DFT results

[DFT (LDA)] MgPtCu2 in P4/mmm: average volume per atom = 12.9 Å^3/atom
[rVV10] SnZnSe2 in Pmmn (remark: doubtful): extinction coefficient at 589 nm = 2.530
[PET-OMat-S (machine-learned potential)] La2PdGa in P4/mmm (remark: without LO-TO splitting): highest-frequency Γ mode without LO–TO splitting = 113 cm-1
[DFT (LDA)] NbTaAl in Imma: average volume per atom = 17.0 Å^3/atom